Calculations on XeF₂(ads) on clean Pt(111) (not dissociated, surface concentration 0.94E14 cm-2) with rev-vdW-DF2 (remark: at best metastable, as a reacted form is lower in r2SCAN+rVV10) yield a closest bonding distance of adsorbate F to surface Pt of 2.32 Å.